- C1 Mg1 N2 in R-3m, -2% biaxial strain in the (0001) plane: DFT (LDA) energy relative to the unstrained cell 5.183 meV/atom, mean in-plane stress, positive in tension -4.093 GPa